[LDA] BaCaW₂O₈ (I4̄) (remark: doubtful: it includes the strain energy of another functional's geometry): mixing energy relative to CaWO₄ and BaWO₄ in the I41/a structure = 35.57 meV atom⁻¹